First-principles data

## Dy₅Ge₃B (space group #193)
DFT-r2SCAN results
mean Dy Bader volume: 17.9 Å^3
mean Ge Bader volume: 31.7 Å^3
mean B Bader volume: 18.6 Å^3

## CuCa₂Sb₂ (space group #36)
r2SCAN+rVV10 results
mean Ca Bader volume: 14.9 Å^3
mean Cu Bader volume: 17.8 Å^3
mean Sb Bader volume: 42.7 Å^3